DFT results

SevenNet-l3i5 (machine-learned potential) run on W2V2CN (I-4m2) finished: stiffness matrix element C44 = 62.19 GPa, Poisson's ratio ν_H in the Hill approximation = 0.377, longitudinal wave speed c_L in a polycrystal = 5.553 km s⁻¹, v_t (polycrystal) = 2.470 km s⁻¹, Debye temperature from elastic constants = 365.8 K
PET-OMat-S (machine-learned potential) run on Al3InSb2P2 (P3m1) finished: stiffness matrix element C44 = 23.11 GPa, Poisson's ratio ν_H in the Hill approximation = 0.280, empirical-model Hv = 4.394 GPa, longitudinal wave speed c_L in a polycrystal = 4.949 km s⁻¹, v_t (polycrystal) = 2.734 km s⁻¹, Debye temperature from elastic constants = 303.4 K
MACE-MPA-0 (machine-learned potential) run on Mg3HgO4 (P-4m2) finished: stiffness matrix element C44 = 51.56 GPa, Poisson's ratio ν_H in the Hill approximation = 0.345, longitudinal wave speed c_L in a polycrystal = 5.325 km s⁻¹, v_t (polycrystal) = 2.592 km s⁻¹, Debye temperature from elastic constants = 363.9 K
PET-OMAD-S (machine-learned potential) run on Sc2ZrIn (P4/mmm) (remark: doubtful: it relaxed to a cell whose proportions differ from the given one's by over 8%) finished: stiffness matrix element C44 = 55.15 GPa, Poisson's ratio ν_H in the Hill approximation = 0.303, longitudinal wave speed c_L in a polycrystal = 4.367 km s⁻¹, v_t (polycrystal) = 2.321 km s⁻¹, Debye temperature from elastic constants = 274.6 K
SevenNet-0 (machine-learned potential) run on LuCaNaF6 (P3) finished: stiffness matrix element C44 = 45.09 GPa, Poisson's ratio ν_H in the Hill approximation = 0.277, longitudinal wave speed c_L in a polycrystal = 5.153 km s⁻¹, v_t (polycrystal) = 2.861 km s⁻¹, Debye temperature from elastic constants = 411.9 K
LDA run on Sn3Ge8Si (P3m1) finished: stiffness matrix element C44 = 29.55 GPa, Poisson's ratio ν_H in the Hill approximation = 0.278, empirical-model Hv = 4.975 GPa, longitudinal wave speed c_L in a polycrystal = 4.486 km s⁻¹, v_t (polycrystal) = 2.486 km s⁻¹, Debye temperature from elastic constants = 281.8 K
PBEsol run on Al5PBi2Sb2 (R3m) finished: stiffness matrix element C44 = 24.07 GPa, Poisson's ratio ν_H in the Hill approximation = 0.281, longitudinal wave speed c_L in a polycrystal = 4.277 km s⁻¹, v_t (polycrystal) = 2.361 km s⁻¹, Debye temperature from elastic constants = 256.9 K
Stillinger-Weber (force field) run on Hg3Zn4S7 (I-4m2) finished: stiffness matrix element C44 = 20.21 GPa, Poisson's ratio ν_H in the Hill approximation = 0.370, longitudinal wave speed c_L in a polycrystal = 4.261 km s⁻¹, v_t (polycrystal) = 1.933 km s⁻¹, Debye temperature from elastic constants = 231.8 K
PBEsol run on CdInYLa (F-43m) finished: stiffness matrix element C44 = 44.32 GPa, Poisson's ratio ν_H in the Hill approximation = 0.303, longitudinal wave speed c_L in a polycrystal = 3.688 km s⁻¹, v_t (polycrystal) = 1.961 km s⁻¹, Debye temperature from elastic constants = 216.4 K
MACE-MPA-0 (machine-learned potential) run on BeRb2O2 (I4/mmm) finished: stiffness matrix element C44 = 3.71 GPa, Poisson's ratio ν_H in the Hill approximation = 0.342, longitudinal wave speed c_L in a polycrystal = 3.265 km s⁻¹, v_t (polycrystal) = 1.599 km s⁻¹, Debye temperature from elastic constants = 190.8 K
PET-OMAD-S (machine-learned potential) run on Mg2CdZnTe4 (I-4) finished: stiffness matrix element C44 = 19.34 GPa, Poisson's ratio ν_H in the Hill approximation = 0.340, longitudinal wave speed c_L in a polycrystal = 3.476 km s⁻¹, v_t (polycrystal) = 1.710 km s⁻¹, Debye temperature from elastic constants = 179.8 K
PET-OMat-S (machine-learned potential) run on AuPbBi (P3m1) finished: stiffness matrix element C44 = 2.47 GPa, Poisson's ratio ν_H in the Hill approximation = 0.419, longitudinal wave speed c_L in a polycrystal = 1.759 km s⁻¹, v_t (polycrystal) = 0.658 km s⁻¹, Debye temperature from elastic constants = 71.11 K
MACE-MPA-0 (machine-learned potential) run on SnAg2Ba2As (P-6m2) finished: stiffness matrix element C44 = 20.71 GPa, Poisson's ratio ν_H in the Hill approximation = 0.263, longitudinal wave speed c_L in a polycrystal = 3.063 km s⁻¹, v_t (polycrystal) = 1.738 km s⁻¹, Debye temperature from elastic constants = 183.3 K
MACE-MPA-0 (machine-learned potential) run on Hg2GeSiSb4 (I-4) finished: stiffness matrix element C44 = 15.67 GPa, Poisson's ratio ν_H in the Hill approximation = 0.359, longitudinal wave speed c_L in a polycrystal = 2.924 km s⁻¹, v_t (polycrystal) = 1.371 km s⁻¹, Debye temperature from elastic constants = 144.3 K
PET-OMat-S (machine-learned potential) run on Hg5SeTe4 (R3m) finished: stiffness matrix element C44 = 12.19 GPa, Poisson's ratio ν_H in the Hill approximation = 0.312, longitudinal wave speed c_L in a polycrystal = 2.632 km s⁻¹, v_t (polycrystal) = 1.377 km s⁻¹, Debye temperature from elastic constants = 139.2 K
PBEsol run on Hg5Se2Te3 (R3m) finished: stiffness matrix element C44 = 12.25 GPa, Poisson's ratio ν_H in the Hill approximation = 0.359, longitudinal wave speed c_L in a polycrystal = 2.824 km s⁻¹, v_t (polycrystal) = 1.323 km s⁻¹, Debye temperature from elastic constants = 139.2 K
PBEsol run on Pt3Cd2Si (R-3m) finished: stiffness matrix element C44 = 44.17 GPa, Poisson's ratio ν_H in the Hill approximation = 0.345, longitudinal wave speed c_L in a polycrystal = 4.308 km s⁻¹, v_t (polycrystal) = 2.097 km s⁻¹, Debye temperature from elastic constants = 276.3 K
PBEsol run on MnScRbCl6 (P312) finished: stiffness matrix element C44 = 6.77 GPa, maximum spin magnetic moment on a single atom = 4.432 μ_B, Poisson's ratio ν_H in the Hill approximation = 0.318, longitudinal wave speed c_L in a polycrystal = 3.292 km s⁻¹, v_t (polycrystal) = 1.700 km s⁻¹, Debye temperature from elastic constants = 183.9 K
PET-OMat-S (machine-learned potential) run on SnZrScC (P-3m1) finished: stiffness matrix element C44 = 62.77 GPa, Poisson's ratio ν_H in the Hill approximation = 0.230, longitudinal wave speed c_L in a polycrystal = 5.639 km s⁻¹, v_t (polycrystal) = 3.338 km s⁻¹, Debye temperature from elastic constants = 417.8 K
PET-OMAD-S (machine-learned potential) run on InAg2Au (I4/mmm) finished: stiffness matrix element C44 = 28.47 GPa, Poisson's ratio ν_H in the Hill approximation = 0.381
PBEsol run on In4CdAs4Se (R3m) finished: stiffness matrix element C44 = 20.54 GPa, Poisson's ratio ν_H in the Hill approximation = 0.310, longitudinal wave speed c_L in a polycrystal = 3.925 km s⁻¹, v_t (polycrystal) = 2.059 km s⁻¹, Debye temperature from elastic constants = 225.2 K
PET-MAD-S 1.6 (machine-learned potential) run on BiAgMg (P4/nmm) finished: stiffness matrix element C44 = 7.32 GPa, Poisson's ratio ν_H in the Hill approximation = 0.393, longitudinal wave speed c_L in a polycrystal = 2.872 km s⁻¹, v_t (polycrystal) = 1.208 km s⁻¹, Debye temperature from elastic constants = 141.8 K
MACE-MPA-0 (machine-learned potential) run on CoLuBN (P4/nmm) finished: stiffness matrix element C44 = 111.4 GPa, Poisson's ratio ν_H in the Hill approximation = 0.280, longitudinal wave speed c_L in a polycrystal = 5.965 km s⁻¹, v_t (polycrystal) = 3.300 km s⁻¹, Debye temperature from elastic constants = 499.0 K
SevenNet-0 (machine-learned potential) run on Ti2BaNaO6 (P4/mmm) finished: stiffness matrix element C44 = 68.67 GPa, Poisson's ratio ν_H in the Hill approximation = 0.295, longitudinal wave speed c_L in a polycrystal = 7.373 km s⁻¹, v_t (polycrystal) = 3.973 km s⁻¹, Debye temperature from elastic constants = 569.0 K